Simulation summary

When orthorhombic aluminum germanide AlGe₄ (space group Cmmm, No. 65) is calculated with DFT (r2SCAN), the volume is 22.0 Å³/atom.